SevenNet-0 (machine-learned potential) predicts that Bi2Se7Sr2 (space group Imma, orthorhombic) has a volume of 32 Å³ per atom. r2SCAN gives Si6TaV2 (space group C222, orthorhombic) a volume of 13 Å³ per atom.